Computed values

[PBEsol] Ba₃Rh₆ZnCd₂ (space group No. 12) (remark: doubtful: it relaxed to a cell whose proportions differ from the given one's by over 8%): longitudinal speed of sound in a polycrystal = 3.879 km/s, transverse speed of sound in a polycrystal = 1.962 km/s, elastic Debye temperature = 226.4 K